Computed values

[r2SCAN meta-GGA] Mn2BiSrO6 in I4mm: ρ = 7.19 g/cm3, energy relative to the most stable decomposition products = 21 meV atom⁻¹, cohesive energy per atom = 4.91 eV/atom, DOS at EF = 0.10 per eV per atom